Simulation summary

## reaction NiCp(NO)* → Ni(NO)* + (Cp)* on Al/Ni-terminated NiAl(110) precovered with 22.4 Ni per nm², supercell area of 0.94 nm²
harmonic transition-state theory on optB88-vdW//rev-vdW-DF2 results
remark: the same calculation in rev-vdW-DF2 missed its lab check on clean surfaces' barriers; the surface itself rearranges; the layer rearranges into a higher form than its reference, and a lower one may exist; an adsorbed state may be short-lived; only an estimate, as no saddle converged; may be too fast, as any rise to the separated fragments isn't counted
log10 of the forward rate constant in s⁻¹ at 200 °C: 7.9
log10 of the forward rate constant in s⁻¹ at 300 °C: 8.7
log10 of the forward rate constant in s⁻¹ at 400 °C: 9.3

## the aqueous cleavage of the Si-Br bond of Si(SiH3)3-Br (a cluster model of silicon after a halogen's etch) by acid hydrolysis with H3O⁺, no further explicit waters, etchant at 1 mol/L, direct path with no adduct
r2SCAN-D4/SMD//B3LYP-D4 results
remark: this method missed its lab check; with so few waters the barrier may be far off
ΔG‡ at 25 °C (maximum rise in G from the reactants or any prior minimum): 195.5 kJ/mol
log10 k (Eyring, per bond, k in s⁻¹, 25 °C, 1 M etchant): -21.5

## Si(100)-(2×1) with one OH and one H coadsorbed on each dimer in a non-alternating arrangement along the row, C atom (in a molecule with no bond to the surface; bonded to 2 O and C) of intact adsorbed EtCOOH, adsorbed at an areal density of 0.85/nm²
r2SCAN ΔSCF on r2SCAN+rVV10 geometries results
remark: the surface is metastable, as it has a lower form; at best metastable, as a reacted form is lower; less sure, as electrons probably drifted into a level that the hole pulls down
C 1s core ionization energy (relative to the vacuum level of the surface with no adsorbate, calibrated using one experimental peak): 293.53 eV

## reconstructed m-HfO<sub>2</sub>(001) with S_O substitutions at 2.8 nm⁻², introduced after reconstruction of the bare surface, recoil ejection of S from the surface, 8.662 eV S recoil perpendicular to and away from the surface, outermost site, 2 S–Hf surface bonds, cell area 1.06 nm², 0 K, one run
r2SCAN molecular dynamics results
magnetisation integrated within the S's atomic spheres at t = 7.59 fs: 0.00 μB
magnetisation integrated within the S's atomic spheres at t = 15.97 fs: 0.00 μB
magnetisation integrated within the S's atomic spheres at t = 24.22 fs: 0.00 μB
magnetisation integrated within the S's atomic spheres at t = 36.74 fs: 0.41 μB
magnetisation integrated within the S's atomic spheres at t = 53.17 fs: 0.80 μB
magnetisation integrated within the S's atomic spheres at t = 71.17 fs: 0.88 μB

## ordered In<sub>0.5</sub>Ga<sub>0.5</sub>As, recoiling As atom, CuAu-ordered zinc blende, struck atom bonded to 2 Ga and 2 In, 144-atom supercell at 0 K, kick about 3° off [1-1-1] and 66° off the nearest bond, aimed 2.3 Å wide of the As atom 3.7 Å ahead
r2SCAN molecular dynamics results
peak displacement of the struck atom (6.91 eV recoil): 2.64 angstrom
peak displacement of the struck atom (8.29 eV recoil): 2.96 angstrom
peak displacement of the struck atom (9.95 eV recoil): 3.67 angstrom
peak displacement of the struck atom (10.9 eV recoil): 6.20 angstrom
peak displacement of the struck atom (11.9 eV recoil): 6.27 angstrom

## gaseous AsHBr, name: bromohydridoarsenic
binary-encounter-Bethe (BEB) theory on G0W0 levels//ωB97X-D3(BJ) results
remark: not checked against measurements
total electron-impact ionization cross section Q<sub>ion</sub>(10 eV): 0.135 Å²
total electron-impact ionization cross section Q<sub>ion</sub>(12 eV): 0.729 Å²
total electron-impact ionization cross section Q<sub>ion</sub>(15 eV): 2.41 Å²
total electron-impact ionization cross section Q<sub>ion</sub>(20 eV): 4.72 Å²
total electron-impact ionization cross section Q<sub>ion</sub>(30 eV): 7.46 Å²
total electron-impact ionization cross section Q<sub>ion</sub>(50 eV): 9.02 Å²

## amorphous In<sub>2</sub>O<sub>3</sub>, O atom (bonded to 3 In at 2.03 to 2.12 Å), defect-free, melt-quenched sample 6
r2SCAN with semicore states results
remark: such values missed their lab check; a learned potential made the glass
¹⁷O C_Q: 5.61 MHz

## wurtzite GaN, cadmium-scandium pair (Cd<sub>Ga</sub>–Sc<sub>Ga</sub>), charge 0, spin 1/2, about Cs symmetry, nucleus: Sc with 4 N at 2.04 to 2.07 Å, part of the defect, 5.2 Å from the atom with the most spin
DD-PBE0 on HSE06 geometries results
remark: transition-metal guests' couplings missed their lab check
⁴⁵Sc isotropic hfc constant: 7.20 MHz
(A<sub>∥</sub> − a<sub>iso</sub>)/2 for the ⁴⁵Sc nucleus: 2.04 MHz

## dissociation of adsorbed Si<sub>2</sub>H<sub>6</sub> into SiH<sub>3</sub>SiH<sub>2</sub>* and H* on Si-terminated NbSi<sub>2</sub>(10-12) bearing 7.8 CH<sub>3</sub> per nm², supercell area of 1.53 nm²
optB88-vdW//rev-vdW-DF2 results
remark: the same calculation in rev-vdW-DF2 missed its lab check on clean surfaces' barriers; the surface itself rearranges; the layer rearranges into a higher form than its reference, and a lower one may exist; may include a further rebuilding of the surface; any barrier to entering the layer is left out; only an estimate, as no saddle converged
apparent activation barrier, referenced to the gas-phase reactant: 0.01 eV

## Mo2C (Pbcn), dissolved Pt, rich limits set by the pure elements or spontaneous vacancies, ignoring other compounds
PBEsol on r2SCAN geometries results
remark: not checked against measurements; a lower, disordered structure isn't counted; this route is in doubt
activation energy for interstitial diffusion at equilibrium under Mo-rich conditions, referenced to the most stable site: 4.81 eV
activation energy for interstitial diffusion at equilibrium under C-rich conditions, referenced to the most stable site: 5.12 eV

## CHCCCH on Ir(100)
detailed balance with unit sticking on RPBE//rev-vdW-DF2 results
remark: the same calculation in rev-vdW-DF2 missed its lab check on binding energies
log10 of the desorption rate constant in s⁻¹ at 200 °C: -22.9
log10 of the desorption rate constant in s⁻¹ at 300 °C: -15.7
log10 of the desorption rate constant in s⁻¹ at 400 °C: -10.6

## a single Ni adatom on Ru(10-10)
transition-state theory on RPBE with PBEsol's prefactor results
remark: the same calculation in r2SCAN+rVV10 missed its lab check on barriers; the program warned about an electronic state; the slab's magnetism may be an artefact
jump rate per path along the easiest diffusion direction at 25 °C: 1.2e+07 s⁻¹
jump rate per path along the easiest diffusion direction at 100 °C: 1.6e+08 s⁻¹
jump rate per path along the easiest diffusion direction at 250 °C: 3e+09 s⁻¹
jump rate per path along the easiest diffusion direction at 400 °C: 1.5e+10 s⁻¹

## α-quartz SiO2(0001) with 9.7 geminal silanols per nm², etch step (*O)2SiCl2 + HCl(g) + H2O(g) → (*O)SiCl3 + *OH + H2O(g) (HCl breaking the Si-O back bond, with H2O as the proton's relay), 1.44 nm² cell
r2SCAN+rVV10 results
remark: not checked against measurements
ΣE(isolated products) − ΣE(isolated reactants): 0.15 eV
reaction energy ΔE<sub>r</sub> (free reactants to adsorbed products, desorption excluded): -0.12 eV
energy required to desorb the volatile reaction product: 0.27 eV

## bare, unpassivated (100) TiN, surface N atom (bonded to 5 Ti, and to Si of the adsorbate; level with the adsorbate-free surface's top heavy atom) beside the adsorbed product of the step SiH3* → SiH2* + H* (earlier: SiH3(NiPr2) dissociates at its bond to NiPr2), adsorbed at an areal density of 0.86/nm²
r2SCAN on r2SCAN+rVV10 geometries results
remark: the product may have lower forms
ground-state Bader charge of N: -2.03 e
Bader charge of N with the core hole (hole charge included): -1.65 e

## amorphous InGaO_x (In/Ga = 1/5), O atom (neighbours Ga at 1.82 Å (which has 4 O), Ga at 1.87 Å (5 O), Ga at 2.01 Å (5 O)), quenched structure 2, no defects, broadening of 1 eV, energy axis shifted so the ZnO peak matches experiment
LAK with a full core hole on r2SCAN geometries results
remark: not checked against measurements; a learned potential made the glass
oxygen K-edge photoabsorption cross section at peak 1 of 3: 0.99 Mb
maximum cross-section σ<sub>max</sub> of O K-edge absorption peak 2 of 3: 0.90 Mb
maximum cross-section of the 3rd of 3 peaks in the O K-edge absorption spectrum: 0.37 Mb

## amorphous Ga<sub>2</sub>O<sub>3</sub>, O vacancy with one H 2.1 Å away (charge 0; as H on metal; the missing O was bonded to 2 Ga; the metals nearest to the vacant site are Ga at 1.2 Å, Ga at 2.2 Å, Ga at 3.2 Å, Ga at 3.5 Å and Ga at 3.5 Å)
HSE06 results
remark: not checked against measurements; a learned potential made the glass
energy with respect to the mean of the two adjacent charge states (positive means this state is never stable): 1.85 eV

## amorphous InZnO_x (In/Zn = 5/1), O atom (bonded to 2 In and 2 Zn; 2.65 Å from the defect) at two interstitial H from a split H2 (charge 0; as one H on metal and a hydroxyl; the metals nearest to either H are In at 1.8 Å, Zn at 2.3 Å, Zn at 2.4 Å, In at 2.8 Å and In at 2.8 Å)
r²SCAN results
remark: not checked against measurements; a learned potential made the glass; with the core hole its sign may differ
initial-state chemical shift of the O 1s binding energy from its mean in the defect-free film: 0.37 eV
change in the atom's initial-state O 1s binding energy on introducing the defect: -0.14 eV

## Mo<sub>3</sub>Al (Pm-3n, cubic), substitutional zirconium impurity at the molybdenum site, element-rich limits at μ<sub>i</sub> = μ<sub>i</sub>(pure element) or where a vacancy formation energy reaches zero, other compounds neglected
RPBE on r2SCAN geometries results
remark: not checked against measurements
solution energy of Zr under Mo-rich conditions, relative to bulk Zr: 0.25 eV
solution energy of Zr under Al-rich conditions, relative to bulk Zr: -0.06 eV

## SrZrO<sub>3</sub> (perovskite, 8 f.u. cell, 2 Hf in place of Zr), single-domain crystal at 0 K modeled by one zero-stress SQS, strain held fixed, space group P21/m, pseudocubic lattice constants a ≤ b ≤ c
LDA results
remark: not checked against measurements
dielectric constant along a between fields of ±1 MV/cm: 33.6
polarization change ΔP along a under an applied field of 1 MV/cm: 2.88 μC/cm2
dielectric energy density under a field of 1 MV/cm applied along a: 1.45 J/cm³

## AlAs (F-43m), in tension along [221], other stresses relaxed
r²SCAN results
small-strain Young's modulus: 129 GPa

## hexagonal InN (P63mc) with Si substituting for 6.25% of the In atoms (2.0×10²¹ cm⁻³), periodically doped with neutral impurities, r2SCAN cell parameters from before doping, excluding SOC
LAK on r2SCAN geometries results
remark: not checked against measurements
doped-to-undoped band velocity ratio at the Fermi surface, corrected for supercell band folding: 0.92
Bloch character of the unfolded band at the Fermi energy: 80 %
Si contribution to the band at the Fermi level: 2.7 %
wavefunction weight of the undoped band on the replaced atom at k<sub>F</sub>: 2.6 %

## amorphous In-Ga-Zn-O (In:Ga:Zn = 3:2:1), In atom (bonded to 5 O; 3.52 Å from the defect) at interstitial H (charge +1; as a hydroxyl; nearest metals In at 2.5 Å, In at 2.5 Å, In at 2.6 Å, In at 3.1 Å and Ga at 3.3 Å)
HSE06 on r2SCAN geometries results
remark: such values missed their lab check, which had only other elements; a learned potential made the glass
¹¹⁵In quadrupolar coupling constant C_Q: -309 MHz

## tetragonal P42/nmc Hf<sub>0.5</sub>Zr<sub>0.5</sub>O<sub>2</sub> with Ba and Nb substituting 6.25% and 12.5% of the cations, respectively, fully relaxed, single Hf<sub>13</sub>Zr<sub>13</sub>Nb<sub>4</sub>Ba<sub>2</sub>O<sub>64</sub> SQS
LDA results
remark: the same calculation in r2SCAN+rVV10 missed its lab check; the tetragonal cell is distorted, and is tetragonal only on average
total energy relative to the ferroelectric orthorhombic phase (Pca21): 10.2 meV per formula unit

## ZB InAs, substitutional nickel impurity at the indium site, neutral defect with 3 unpaired electrons
r²SCAN results
remark: the host's gap nearly or wholly closes in this functional
radial force constant k<sub>r</sub> between Ni and each of its 4 nearest As neighbours: 4.3 eV/Å²

## ZrN (Fm-3m, cubic), hydrostatic pressure fixed at 8 GPa
RPBE results
lattice parameter along the a axis: 4.571 angstrom
experimental value: ZrN (cubic, Fm-3m) at ambient pressure: a = 4.56 Å (298 K)

## bare RuAl(110), ordered monolayer of the alcohol C18H38O (R-OH → RO* + ½ H2, R = octadecyl), 3.19 molecules per nm², 2 per cell
optB88-vdW on rev-vdW-DF2 geometries results
remark: not checked against measurements; r2SCAN+rVV10's magnetism here may be an artefact; noisy by about 0.05 eV
WF of the uncoated surface: 4.92 eV

## clean Nb(110), reaction ZnEt2 → ZnEt* + Et* (dissociative adsorption), 1.23 nm² supercell
r2SCAN+rVV10 results
Bader partial charge of the reacting niobium atom at the transition state: 0.36 e
Bader partial charge of the reacting zinc atom at the transition state: 0.25 e
Bader partial charge of the reacting carbon atom at the transition state: -0.43 e

## intermediate in the aqueous oxidation of the Si-C bond of Si(OSiH3)(OH)2-CH3 (a cluster model of a low-k organosilicate) by H2O2, 3 further explicit waters, etchant at 1 mol/L, multistep oxidation; at this point: adduct
B3LYP-D4/C-PCM results
Si-C bond distance (bond to the leaving group): 1.877 angstrom

## gaseous AlMe3(PMe3), name: trimethyl(trimethylphosphine)aluminium
binary-encounter-Bethe (BEB) theory on G0W0 levels//ωB97X-D3(BJ) results
remark: not checked against measurements
total electron-impact ionization cross section Q<sub>ion</sub>(70 eV): 27.2 Å²
total electron-impact ionization cross section Q<sub>ion</sub>(100 eV): 25.8 Å²
total electron-impact ionization cross section Q<sub>ion</sub>(200 eV): 19.8 Å²
total electron-impact ionization cross section Q<sub>ion</sub>(500 eV): 11.2 Å²
total electron-impact ionization cross section Q<sub>ion</sub>(1000 eV): 6.73 Å²

## the aqueous oxidation of the Ge-Si bond of Ge(OH)F2-SiH3 (a cluster model of SiGe) by HO2⁻, 3 further explicit waters, etchant at 1 mol/L, multistep oxidation
ωB97M-V/C-PCM//B3LYP-D4 results
remark: this method missed its lab check; no saddle was found, so a constrained structure stands in for it
Gibbs energy of the second transition state relative to the separated reactants (Si-O forms, Ge-Si breaks and Ge-O breaks, 25 °C): -0.1 kJ/mol

## isolated C adatom on single-layer MoTe<sub>2</sub>
r2SCAN+rVV10 results
d<sub>min</sub>(adatom–Te) at the saddle point of the lowest-energy hopping path: 2.18 angstrom
saddle-point height over the outermost atom of the clean surface, lowest-energy hopping path: 1.56 angstrom
Bader charge at the transition state of the lowest-barrier hop: -0.49 e
size of the adatom's Hirshfeld spin moment at the activated state of the easiest hop: 1.22 μB

## bare NiSi(010), in the setting Pnma, whose b is the shortest axis, surface Ni atom (bonded to 5 Si, and to I of the adsorbate; 0.1 Å above the adsorbate-free surface's top heavy atom) beside reacted TiI4 (split into I2Ti (on Ni and Si), I (on Si) and I (on Ni)), coverage 0.89 per nm²
RPBE ΔSCF on r2SCAN+rVV10 geometries results
remark: its lab check passed, but had no case like this; the thin slab distorts; the surface is metastable, as it has a lower form; other products may be lower
Ni 2p3/2 binding energy shift relative to the substrate peak: -0.87 eV